Simulation summary

At the r2SCAN, with a core hole level, La4Bi2O9 [P1, no. 1] (element: Bi) shows a mean Bi 4f7/2 binding energy with a core hole of 157.33 eV and a range of the Bi 4f7/2 binding energies over the sites of 0.20 eV.